DFT (r2SCAN) predicts that a 2D sheet of CuF$_2$ (with the lattice vectors of AgF$_2$) has an electron affinity (EA) of 6.84 eV.

DFT (PBEsol) gives a 2D sheet of SnCl$_2$ (with the lattice vectors of PbCl$_2$) an electron affinity (EA) of 4.45 eV.

hybrid DFT (HSE06) gives a 2D sheet of Ge$_2$SbScSe$_5$ (remark: doubtful) an electron affinity (EA) of 3.98 eV.

DFT (PBE) gives a 2D sheet of HfZrS$_4$ (ΔL/L$_0$ = +3% along the in-plane direction orthogonal to a shortest lattice vector, other dimensions clamped) an electron affinity (EA) of 5.20 eV.

HSE03 gives a sheet of TiSn3S7Se an electron affinity (EA) of 5.87 eV.

DFT (PBE) gives a 2D sheet of GeSSe (remark: doubtful) an electron affinity (EA) of 5.82 eV.

revPBE gives a sheet of Sn2SeS3 (+1.5% biaxial strain in its plane) an electron affinity (EA) of 5.22 eV.

DFT (PBE) gives a 2D sheet of WMoS$_2$Te$_2$ (remark: doubtful) an electron affinity (EA) of 3.20 eV.

DFT (PBEsol) predicts that a 2D sheet of Si$_2$AsP (strained +1% along both in-plane axes) has an electron affinity (EA) of 4.03 eV.

DFT (PBEsol) gives a sheet of Ge2S3Se (remark: doubtful) an electron affinity (EA) of 5.45 eV.

HSE06@PBE predicts that a 2D sheet of CdI$_2$ (strained +3% along both in-plane axes) has an electron affinity (EA) of 3.55 eV.

DFT (PBE) predicts that a 2D sheet of Mo$_2$S$_3$Se (remark: doubtful) has an electron affinity (EA) of 4.26 eV.

PBE+D3(BJ) predicts that a 2D sheet of BiSb$_3$Se$_3$Te$_3$ (+2% in-plane uniaxial strain perpendicular to the shortest lattice vector) (remark: doubtful) has an electron affinity (EA) of 4.87 eV.

HSE06@PBE predicts that a sheet of BN has an electron affinity (EA) of 0.98 eV.

PBEsol+SOC gives a 2D sheet of WMoS$_4$ (strained +2.25% along both in-plane axes) an electron affinity (EA) of 4.37 eV.

HSEsol predicts that a sheet of Y2Sb4Te9 has an electron affinity (EA) of 4.07 eV.

DFT (PBE) predicts that a sheet of GaNbS2Se2 (remark: doubtful) has an electron affinity (EA) of 5.30 eV.

DFT (PBEsol) gives a 2D sheet of Ge$_3$Si$_3$P$_4$As$_2$ (strained +1% along both in-plane axes) (remark: doubtful) an electron affinity (EA) of 4.04 eV.

optB86b-vdW gives a 2D sheet of BiSbSe$_2$Te (strained -2% along both in-plane axes) an electron affinity (EA) of 4.68 eV.

PBE+D3(BJ) gives a 2D sheet of Bi$_2$Se$_3$ an electron affinity (EA) of 5.18 eV.

PBE+SOC gives a 2D sheet of InGaSSe (remark: doubtful) an electron affinity (EA) of 4.35 eV.

HSE06@PBE gives a 2D sheet of BiSbS$_3$ (+1.5% in-plane uniaxial strain perpendicular to the shortest lattice vector) (remark: doubtful) an electron affinity (EA) of 5.05 eV.

SCAN predicts that a 2D sheet of GaTe has an electron affinity (EA) of 3.76 eV.

DFT (PBE) gives a 2D sheet of CdCl$_2$ (strained -0.8% along both in-plane axes) an electron affinity (EA) of 4.18 eV.